When SiO2 (P3221) is measured, the band gap is 9.0 eV (quartz, approximate). With HSE06@PBE, we obtain for alpha-quartz SiO2 (P3221) a calculated band-gap energy of 7.53 eV.

Calculations on Ni2Ti2GeSi (P21/m) (+1% biaxial strain parallel to (010)) with r2SCAN meta-GGA yield a calculated band-gap energy of 0.00 eV.